DFT results

TaAgAu2 [R3m] / r2SCAN meta-GGA / DOS(EF) (with SOC): 0.43 per eV per atom
ScAu8Zn4 [I4/mmm] / r2SCAN meta-GGA / DOS(EF) (with SOC): 0.33 per eV per atom
Pd2SnSi [Pmc21] / r2SCAN meta-GGA / DOS(EF) (with SOC): 0.26 per eV per atom
ScHf3N [Pmn21] / r2SCAN meta-GGA / DOS(EF) (with SOC): 0.68 per eV per atom / E_coh with spin-orbit coupling: 6.18 eV/atom
Ca2Pt3ZnSi4 [P-4m2] / r2SCAN meta-GGA / DOS(EF) (with SOC): 0.36 per eV per atom / E_coh with spin-orbit coupling: 4.83 eV/atom
Ti5MoPt2 [I4/mmm] / r2SCAN meta-GGA / DOS(EF) (with SOC): 0.62 per eV per atom
PtCuSi [Pnma] / r2SCAN meta-GGA / DOS(EF) (with SOC): 0.28 per eV per atom / E_coh with spin-orbit coupling: 4.94 eV/atom
Mg2Hf [I4/mmm] / r2SCAN meta-GGA / DOS(EF) (with SOC): 0.44 per eV per atom / E_coh with spin-orbit coupling: 3.07 eV/atom
CaPt5Ga2 [Immm] / r2SCAN meta-GGA / DOS(EF) (with SOC): 0.31 per eV per atom
ScZr2Au [Immm] / r2SCAN meta-GGA / DOS(EF) (with SOC): 0.64 per eV per atom
Rh2Pd3Pt3 [Immm] / r2SCAN meta-GGA / DOS(EF) (with SOC): 1.14 per eV per atom
Mg5Hf3 [P4/mmm] / r2SCAN meta-GGA / DOS(EF) (with SOC): 0.67 per eV per atom / E_coh with spin-orbit coupling: 3.30 eV/atom
CoRhIr2 [Cm] / r2SCAN meta-GGA / DOS(EF) (with SOC): 0.90 per eV per atom / E_coh with spin-orbit coupling: 5.67 eV/atom
Au3Zn2Ga2 [C2/m] / r2SCAN meta-GGA / DOS(EF) (with SOC): 0.30 per eV per atom
WFe5Si4 [P4/mmm] / r2SCAN meta-GGA / DOS(EF) (with SOC): 0.23 per eV per atom / E_coh with spin-orbit coupling: 5.10 eV/atom
TiPdAuIn [F-43m] / r2SCAN meta-GGA / DOS(EF) (with SOC): 0.57 per eV per atom
Pd3AgSb8 [R-3] / r2SCAN meta-GGA / DOS(EF) (with SOC): 0.35 per eV per atom
LaPtCuAl5 [Imm2] / r2SCAN meta-GGA / DOS(EF) (with SOC): 0.31 per eV per atom / E_coh with spin-orbit coupling: 4.55 eV/atom
AuCrSnSe3 [Cmcm] / r2SCAN meta-GGA / DOS(EF) (with SOC): 0.24 per eV per atom
Ba3GaI2 [C2/m] / r2SCAN+rVV10 / DOS(EF) (with SOC): 0.36 per eV per atom
Zr6AlTe2 [P-62m] / r2SCAN meta-GGA / DOS(EF) (with SOC): 0.75 per eV per atom
NbNi2TeSe2 [P21/m] / r2SCAN+rVV10 / DOS(EF) (with SOC): 0.49 per eV per atom
Pd3Cu4Au2 [C2/m] / r2SCAN meta-GGA / DOS(EF) (with SOC): 0.27 per eV per atom
Cu2HfIn [Fm-3m] / r2SCAN meta-GGA / DOS(EF) (with SOC): 0.30 per eV per atom